Calculated properties

- La$_{2}$Pt$_{4}$Ga$_{3}$Al (#115), neutral platinum-on-lanthanum antisite defect (Pt$_\text{La}$), 30-atom cell: r²SCAN density of states within about 0.4 eV of the Fermi level 0.570 states/eV per atom
- HfTiNbSn (#99): PBEsol volume 19.0 Å³/atom